Relaxed structures from a DFT study of In on P's site at the P core of the 90° Shockley partial in InP (F-43m)

They can include metastable forms and reference structures, such as a clean host or a free molecule. Learned potentials proposed many of the starting structures, and made any amorphous part.

The defect in the dipole's cell (In289P287), relaxed in r2SCAN:
576
Lattice="20.4103 -20.5032 0.021 22.9027 20.5032 -0.0398 0 0 16.707" pbc="T T T"
P 21.136 -7.267 0.001
P 28.308 -7.252 0.008
In 8.954 -6.373 0.007
In 23.545 -6.401 0.002
In 30.706 -6.413 0.033
P 37.731 -3.965 0.03
P 8.856 -3.817 0.009
P 23.69 -3.841 0.001
P 30.801 -3.844 0.026
In 18.923 -2.995 -0.002
In 26.094 -2.961 -0.001
P 19.352 -0.46 -0.007
In 1.122 0.428 0
In 8.188 0.408 0.029
P 22.041 2.985 -0.009
P 29.165 2.98 0.022
In 17.361 3.899 -0.004
In 24.45 3.868 -0.011
P 31.848 6.279 0.016
P 17.432 6.442 0.007
P 24.581 6.421 -0.006
In 19.824 7.277 -0.003
In 26.999 7.271 -0.004
P 12.643 9.799 -0.011
P 19.84 9.826 0.007
P 27.045 9.832 -0.011
In 15.038 10.63 0.034
In 22.234 10.69 -0.009
In 29.465 10.69 -0.004
P 22.188 13.246 -0.011
P 29.439 13.251 -0.023
In 17.407 13.996 0.009
In 24.591 14.106 -0.024
In 19.67 17.476 -0.021
P 3.544 -0.438 0.061
P 15.008 13.181 0.092
In 14.538 0.591 0.195
In 31.621 3.655 0.177
In 33.216 -3.118 0.34
P 34.008 -0.681 1.055
In 12.049 0.595 1.462
P 36.096 -0.68 1.808
P 12.753 -3.731 1.923
In 12.671 -6.311 2.02
P 30.069 -0.489 2.021
In 25.355 0.444 2.011
P 11.415 3.039 2.011
In 35.52 3.698 2.039
In 6.756 3.901 2.027
In 13.775 3.943 2.046
P 35.498 6.294 2.049
In 9.061 7.287 2.03
P 22.867 20.055 2.049
P 17.641 -17.516 2.086
In 20.047 -16.647 2.089
P 19.91 -14.095 2.082
P 27.08 -14.055 2.064
In 15.021 -13.284 2.082
In 22.317 -13.239 2.085
P 15.029 -10.703 2.081
P 22.284 -10.683 2.084
P 29.445 -10.673 2.08
In 31.855 -9.894 2.093
In 10.212 -9.789 2.09
In 17.456 -9.834 2.088
In 24.684 -9.818 2.089
P 31.846 -7.354 2.101
P 17.513 -7.267 2.095
P 24.723 -7.262 2.089
P 10.232 -7.197 2.088
In 19.94 -6.411 2.091
In 27.122 -6.415 2.092
P 20.093 -3.851 2.099
P 27.233 -3.856 2.083
P 5.228 -3.812 2.1
In 36.557 -3.194 2.141
In 22.516 -2.973 2.085
In 29.629 -3.028 2.109
In 7.653 -2.915 2.134
In 15.277 -2.937 2.056
P 15.897 -0.448 2.116
P 22.922 -0.433 2.067
In 4.793 0.435 2.126
In 18.268 0.419 2.108
In 40.879 0.443 2.055
P 4.394 2.98 2.065
P 18.484 2.977 2.084
P 25.611 2.993 2.093
In 28.034 3.848 2.14
In 20.873 3.85 2.085
P 20.992 6.406 2.088
P 28.213 6.405 2.085
P 13.831 6.478 2.083
In 30.662 7.225 2.099
In 16.235 7.263 2.094
In 23.389 7.28 2.085
P 16.239 9.809 2.119
P 23.431 9.839 2.083
P 30.697 9.811 2.077
In 18.634 10.648 2.1
In 25.839 10.703 2.075
P 18.595 13.198 2.11
P 25.813 13.264 2.068
In 20.978 14.078 2.081
In 28.229 14.132 2.067
P 20.858 16.632 2.071
In 23.241 17.509 2.051
In 34.236 -6.564 2.242
P 7.244 -0.376 2.248
P 32.989 2.887 2.262
P 34.198 -4.032 2.455
In 32.365 0.428 2.702
P 12.314 -0.424 3.85
In 28.828 0.433 4.046
In 37.119 0.414 4.021
P 13.86 -7.193 4.143
In 11.646 -2.891 4.082
P 26.443 -0.436 4.138
P 39.592 -0.447 4.069
P 14.905 2.971 4.119
P 36.845 2.957 4.112
P 7.874 3.108 4.136
In 39.286 3.831 4.114
In 10.262 3.944 4.109
P 10.251 6.486 4.12
In 34.3 7.225 4.142
P 29.509 13.317 4.145
P 24.45 16.651 4.143
In 19.66 17.517 4.147
P 21.237 -17.518 4.175
In 23.635 -16.657 4.178
P 16.272 -14.113 4.166
P 23.506 -14.103 4.173
In 18.694 -13.252 4.17
In 25.9 -13.247 4.17
P 11.416 -10.691 4.178
P 18.674 -10.692 4.17
P 25.853 -10.694 4.175
In 28.249 -9.866 4.173
In 13.83 -9.778 4.16
In 21.088 -9.833 4.173
P 21.14 -7.275 4.174
P 28.25 -7.324 4.181
In 30.663 -6.587 4.197
In 16.31 -6.372 4.179
In 23.544 -6.402 4.174
In 9.034 -6.245 4.179
P 30.645 -4.062 4.181
P 37.735 -3.932 4.244
P 16.428 -3.809 4.189
P 23.687 -3.846 4.171
P 9.071 -3.638 4.19
In 3.948 -2.983 4.178
In 18.894 -2.972 4.181
In 26.091 -2.982 4.169
P 3.552 -0.442 4.171
P 19.346 -0.439 4.24
In 1.151 0.436 4.153
In 14.708 0.396 4.192
In 21.772 0.431 4.188
P 22.036 2.983 4.179
P 29.323 2.957 4.188
In 17.29 3.829 4.163
In 24.438 3.865 4.181
P 17.394 6.388 4.183
P 24.595 6.425 4.168
P 31.863 6.354 4.22
In 19.789 7.243 4.175
In 12.647 7.292 4.171
In 27.011 7.299 4.164
P 12.637 9.833 4.18
P 19.824 9.797 4.183
P 27.07 9.864 4.159
In 15.05 10.604 4.223
In 22.217 10.676 4.17
In 29.496 10.736 4.154
P 22.179 13.232 4.168
In 17.407 14.019 4.208
In 24.579 14.097 4.153
In 31.824 3.778 4.336
P 15.035 13.141 4.287
In 8.365 0.591 4.375
In 32.934 -3.128 4.514
P 32.249 -0.64 5.161
In 10.847 0.59 5.65
P 30.166 -0.622 5.968
P 17.604 -17.522 6.246
P 15.052 -10.661 6.246
P 36.126 -0.51 6.151
In 40.838 0.43 6.154
P 4.393 2.985 6.249
P 11.423 3.041 6.175
In 35.639 3.84 6.241
In 13.81 3.861 6.224
In 28.095 3.866 6.243
P 13.825 6.419 6.243
P 35.552 6.4 6.234
In 9.064 7.283 6.222
In 23.38 7.274 6.25
In 25.833 10.696 6.243
P 25.805 13.253 6.238
In 28.217 14.119 6.222
P 20.853 16.647 6.237
In 23.238 17.524 6.229
P 22.866 20.073 6.194
In 20.022 -16.661 6.256
P 19.903 -14.104 6.261
P 27.081 -14.06 6.272
In 15.069 -13.228 6.254
In 22.312 -13.25 6.263
P 22.277 -10.691 6.265
P 29.448 -10.672 6.265
In 31.852 -9.87 6.295
In 10.215 -9.77 6.264
In 17.479 -9.818 6.258
In 24.675 -9.826 6.26
P 17.531 -7.259 6.253
P 24.708 -7.272 6.266
P 31.846 -7.329 6.311
P 10.233 -7.183 6.268
In 19.954 -6.406 6.261
In 27.109 -6.444 6.271
In 12.673 -6.306 6.256
P 20.107 -3.851 6.257
P 27.191 -3.89 6.271
P 5.21 -3.834 6.253
P 12.742 -3.722 6.264
In 29.583 -3.117 6.254
In 36.514 -3.057 6.293
In 22.529 -2.978 6.263
In 7.625 -2.921 6.258
In 15.246 -2.918 6.3
P 7.003 -0.433 6.31
P 22.949 -0.439 6.267
In 4.638 0.428 6.293
In 18.105 0.427 6.313
In 25.352 0.464 6.253
P 18.45 2.974 6.261
P 25.658 3.01 6.257
In 20.847 3.839 6.258
In 6.762 3.893 6.253
P 20.982 6.397 6.261
P 28.214 6.426 6.252
In 16.221 7.242 6.277
In 30.645 7.283 6.274
P 16.239 9.791 6.31
P 23.426 9.832 6.255
P 30.692 9.853 6.25
In 18.634 10.635 6.274
P 18.605 13.185 6.283
In 20.98 14.089 6.254
In 34.24 -6.529 6.383
P 15.647 -0.38 6.418
P 33.218 2.939 6.406
P 34.196 -3.984 6.513
In 33.849 0.47 6.839
P 10.578 -0.436 8.025
In 37.369 0.401 8.175
In 29.12 0.454 8.204
P 21.24 -17.521 8.336
P 16.282 -14.096 8.346
In 25.896 -13.193 8.345
In 13.843 -9.805 8.342
In 28.277 -9.809 8.35
P 13.896 -7.235 8.322
In 16.336 -6.399 8.347
P 16.485 -3.846 8.345
In 11.277 -2.904 8.256
P 19.357 -0.455 8.347
P 39.755 -0.459 8.28
P 26.639 -0.423 8.27
In 21.759 0.437 8.334
P 36.879 2.934 8.31
P 7.931 2.985 8.321
P 22.038 2.987 8.342
P 29.362 2.996 8.304
P 14.983 3.107 8.338
In 39.297 3.849 8.306
In 10.289 3.9 8.276
In 24.445 3.872 8.332
P 10.249 6.449 8.304
P 24.577 6.426 8.34
In 12.649 7.258 8.331
In 26.991 7.286 8.333
In 34.298 7.251 8.325
P 12.643 9.803 8.35
P 27.042 9.844 8.334
In 22.235 10.693 8.346
In 29.454 10.723 8.325
P 22.193 13.249 8.341
P 29.437 13.277 8.32
In 24.595 14.109 8.33
P 24.471 16.664 8.313
In 19.651 17.489 8.327
In 23.632 -16.652 8.35
P 23.513 -14.093 8.352
In 18.703 -13.239 8.352
P 11.415 -10.67 8.36
P 18.676 -10.678 8.352
P 25.874 -10.644 8.35
In 21.091 -9.822 8.354
P 21.14 -7.262 8.356
P 28.307 -7.253 8.361
In 8.957 -6.365 8.36
In 23.549 -6.395 8.357
In 30.705 -6.416 8.386
P 37.707 -3.939 8.364
P 8.859 -3.81 8.363
P 23.699 -3.834 8.356
P 30.787 -3.848 8.378
In 3.978 -2.974 8.354
In 18.93 -2.99 8.353
In 26.105 -2.953 8.354
P 3.549 -0.437 8.415
In 1.128 0.429 8.351
In 8.191 0.409 8.383
In 31.841 3.803 8.402
In 17.355 3.9 8.356
P 17.431 6.442 8.365
P 31.865 6.382 8.354
In 19.822 7.277 8.354
P 19.842 9.825 8.364
In 15.039 10.631 8.396
In 17.398 14.017 8.359
P 15.008 13.181 8.459
In 14.537 0.592 8.551
In 33.19 -3.071 8.667
P 33.943 -0.598 9.28
In 12.049 0.596 9.819
P 36.021 -0.639 10.103
P 12.757 -3.721 10.279
P 17.675 -17.516 10.396
In 20.072 -16.644 10.425
P 19.918 -14.091 10.438
P 27.083 -14.05 10.419
In 15.032 -13.274 10.436
In 22.323 -13.234 10.44
P 15.036 -10.694 10.437
P 22.29 -10.677 10.44
P 29.449 -10.664 10.435
In 17.463 -9.827 10.441
In 24.689 -9.812 10.443
P 17.519 -7.261 10.449
P 24.728 -7.256 10.444
P 10.236 -7.176 10.448
In 19.946 -6.406 10.446
In 27.127 -6.405 10.445
In 12.677 -6.299 10.377
P 27.24 -3.846 10.442
In 22.526 -2.968 10.44
In 15.281 -2.932 10.411
P 30.059 -0.468 10.375
P 22.942 -0.427 10.417
In 25.38 0.45 10.354
In 40.871 0.439 10.385
P 4.397 2.982 10.418
P 11.414 3.04 10.368
P 18.486 2.978 10.439
P 25.655 3.001 10.404
In 35.528 3.721 10.384
In 6.758 3.905 10.382
In 13.773 3.944 10.403
In 20.875 3.851 10.438
In 28.09 3.856 10.39
P 35.506 6.315 10.4
P 20.995 6.407 10.442
P 28.215 6.421 10.408
P 13.831 6.479 10.439
In 9.064 7.295 10.385
In 23.392 7.282 10.436
In 30.628 7.326 10.402
P 23.435 9.84 10.435
P 30.687 9.887 10.41
In 25.843 10.705 10.428
P 25.816 13.265 10.422
In 20.98 14.08 10.43
In 28.231 14.135 10.424
P 20.857 16.634 10.409
In 23.241 17.51 10.4
P 22.862 20.055 10.393
In 31.856 -9.877 10.451
In 10.219 -9.763 10.456
P 31.846 -7.334 10.463
P 5.231 -3.81 10.456
P 20.101 -3.846 10.453
In 36.526 -3.153 10.462
In 29.633 -3.009 10.462
In 7.655 -2.912 10.49
P 15.899 -0.444 10.471
In 4.796 0.436 10.48
In 18.271 0.421 10.463
P 32.998 2.934 10.531
In 16.236 7.264 10.453
P 16.242 9.811 10.478
In 18.636 10.653 10.451
P 18.596 13.204 10.451
In 34.229 -6.522 10.593
P 7.247 -0.374 10.602
P 34.17 -3.977 10.795
In 32.352 0.476 11.003
P 12.315 -0.422 12.207
In 37.126 0.38 12.343
In 11.646 -2.888 12.439
P 39.603 -0.46 12.407
In 28.839 0.471 12.403
P 36.973 2.922 12.354
In 39.376 3.836 12.437
P 21.24 -17.516 12.525
In 23.639 -16.652 12.531
P 16.278 -14.116 12.519
P 23.513 -14.097 12.528
In 18.698 -13.246 12.525
In 25.906 -13.235 12.524
P 11.423 -10.691 12.537
P 18.677 -10.688 12.525
P 25.865 -10.679 12.529
In 13.832 -9.776 12.517
In 21.092 -9.829 12.528
In 28.261 -9.84 12.527
P 21.144 -7.27 12.529
P 28.272 -7.291 12.536
P 13.863 -7.191 12.499
In 16.311 -6.372 12.533
In 23.549 -6.396 12.53
In 9.034 -6.241 12.541
P 30.686 -3.986 12.546
P 16.431 -3.808 12.543
P 23.697 -3.84 12.527
P 9.071 -3.634 12.548
In 3.949 -2.985 12.533
In 18.897 -2.97 12.533
In 26.102 -2.97 12.529
P 3.551 -0.443 12.522
P 26.457 -0.422 12.493
In 1.15 0.437 12.498
In 14.709 0.397 12.547
In 21.78 0.433 12.534
P 14.908 2.971 12.474
P 22.058 2.984 12.519
P 29.277 3.008 12.492
P 7.872 3.11 12.493
In 17.295 3.829 12.518
In 10.26 3.946 12.466
In 24.467 3.861 12.504
In 31.713 3.981 12.486
P 17.399 6.388 12.537
P 24.603 6.422 12.515
P 10.252 6.49 12.475
P 31.824 6.506 12.507
In 19.794 7.244 12.528
In 34.31 7.22 12.502
In 12.647 7.297 12.525
In 27.02 7.293 12.507
P 12.638 9.839 12.534
P 19.828 9.799 12.533
P 27.073 9.859 12.511
In 22.221 10.674 12.524
In 29.496 10.74 12.52
P 22.181 13.231 12.518
P 29.509 13.321 12.506
In 17.407 14.027 12.545
In 24.581 14.095 12.508
P 24.449 16.649 12.493
In 19.664 17.508 12.488
In 30.682 -6.528 12.557
P 37.73 -3.925 12.555
P 19.353 -0.439 12.591
In 15.047 10.621 12.573
P 15.03 13.163 12.631
In 8.364 0.593 12.731
In 32.971 -3.016 12.876
P 32.302 -0.443 13.566
In 10.845 0.591 14.005
P 30.196 -0.535 14.345
P 36.229 -0.571 14.519
In 40.845 0.424 14.496
P 11.424 3.042 14.528
In 35.768 3.644 14.47
P 22.872 20.071 14.541
P 17.616 -17.527 14.604
In 20.032 -16.663 14.613
P 19.905 -14.105 14.615
P 27.082 -14.056 14.626
In 15.029 -13.279 14.606
In 22.314 -13.246 14.617
P 15.035 -10.699 14.597
P 22.282 -10.687 14.618
P 29.451 -10.665 14.617
In 31.853 -9.86 14.646
In 10.214 -9.783 14.623
In 17.463 -9.837 14.611
In 24.681 -9.817 14.613
P 17.523 -7.274 14.606
P 24.721 -7.261 14.62
P 10.232 -7.193 14.624
In 19.947 -6.414 14.615
In 27.123 -6.421 14.626
In 12.671 -6.311 14.611
P 20.102 -3.857 14.61
P 27.223 -3.863 14.628
P 5.207 -3.842 14.612
P 12.742 -3.726 14.619
In 22.524 -2.981 14.615
In 29.614 -3.049 14.617
In 7.62 -2.922 14.613
P 22.943 -0.442 14.619
In 4.632 0.429 14.646
In 25.345 0.462 14.604
In 33.03 2.868 14.64
P 4.386 2.987 14.606
P 18.463 2.973 14.611
P 25.641 3.008 14.604
In 20.865 3.836 14.604
In 6.757 3.895 14.608
In 13.811 3.861 14.577
In 28.068 3.875 14.582
P 35.519 6.263 14.578
P 13.827 6.418 14.594
P 20.989 6.396 14.613
P 28.209 6.429 14.607
In 16.222 7.245 14.627
In 9.064 7.289 14.575
In 23.391 7.267 14.603
P 23.43 9.826 14.609
P 30.691 9.841 14.616
In 18.635 10.638 14.622
In 25.839 10.686 14.601
P 18.603 13.187 14.625
P 25.804 13.245 14.594
In 20.981 14.084 14.605
In 28.218 14.11 14.587
P 20.853 16.641 14.583
In 23.237 17.521 14.579
P 31.849 -7.315 14.662
In 34.238 -6.505 14.728
In 36.568 -3.104 14.653
In 15.246 -2.92 14.653
P 6.998 -0.433 14.663
In 18.109 0.426 14.664
In 30.645 7.265 14.658
P 16.239 9.795 14.655
P 15.65 -0.382 14.771
P 34.213 -3.952 14.859
In 34.053 0.396 15.405
P 10.575 -0.44 16.378
In 11.273 -2.909 16.609
P 39.808 -0.472 16.645
P 26.605 -0.435 16.634
In 29.073 0.445 16.591
In 37.43 0.372 16.565
In 10.287 3.899 16.628
P 21.226 -17.521 16.705
In 23.621 -16.654 16.71
P 16.272 -14.108 16.699
P 23.511 -14.095 16.706
In 18.693 -13.245 16.702
In 25.894 -13.194 16.698
P 11.406 -10.727 16.705
P 18.67 -10.684 16.704
P 25.874 -10.644 16.704
In 13.827 -9.832 16.691
In 21.086 -9.827 16.705
In 28.277 -9.808 16.703
P 13.888 -7.257 16.673
In 16.327 -6.411 16.699
P 16.48 -3.856 16.697
In 3.973 -2.975 16.708
In 21.753 0.436 16.686
P 36.907 2.9 16.679
P 7.93 2.984 16.673
P 14.988 3.106 16.688
In 39.309 3.839 16.675
P 10.249 6.448 16.655
In 34.278 7.175 16.667
In 12.649 7.255 16.681
P 24.465 16.662 16.667
